Task: estimate the HSE06 result for monoclinic Na2Li2SnO4 (C2/m) (-1.5% uniaxial strain along [100]).
Answer: calculated Eg 3.90 eV

Task: estimate the SOGGA result for tetragonal NaCa2AsO (P4/mmm).
Answer: elastic-constant Debye temperature TD 469.2 K

Task: estimate the PBEsol result for tetragonal RuIn3 (P42/mnm) (+1.2% biaxial strain in the (110) plane).
Answer: calculated minimum direct energy gap 0.479 eV

Q: What does HSE06 give for Ga2AlNSb2 (I-4m2)?
A: The volume is 20.6 Å³/atom.

Task: estimate the r2SCAN result for Rb2K3LiO2Te (Pmm2).
Answer: lowest optical phonon frequency at Γ (imaginary shown as negative) 52.71 cm⁻¹

Q: What does evGW0@r²SCAN give for hexagonal hafnium orthosilicate (P63mc)?
A: The calculated minimum direct energy gap is 7.453 eV.

Task: estimate the PBEsol result for rhombohedral KCa2InCl6 (R3) (remark: without LO-TO splitting).
Answer: ω_max(Γ) 252 cm⁻¹

Task: estimate the r2SCAN result for PtPd3Ge2Si2 (Amm2) (on the lattice of PtNi3Ge2Si2).
Answer: resistivity ρ at 300 K 8.9 μΩ cm